| compound | space group | system | functional | surface formation energy [J m⁻²] |
|---|---|---|---|---|
| LaAu3 | P63/mmc | (0001) surface, 7.1 Å film | PET-MAD-S 1.6 (machine-learned potential) | 0.98 |